Calculations on a surface Hf atom (bonded to 5 O, and to F of the adsorbate; 1.0 Å below the adsorbate-free surface's top heavy atom) beside the adsorbed product of the step WF5* → WF4* + F* (earlier: WF6 dissociates at its bond to F) on clean monoclinic HfO<sub>2</sub>(-111) slab (adsorbate coverage of 0.76 per nm²) with r2SCAN ΔSCF on r2SCAN+rVV10 geometries (remark: its lab check passed, but had no case like this; its calibration, in a metal, may not carry over; the product may have lower forms; less sure for a transition metal in a compound) yield a Hf 4f7/2 core-level binding energy (CLBE, from the surface's pre-adsorption vacuum level, aligned to one measured peak) of 22.02 eV.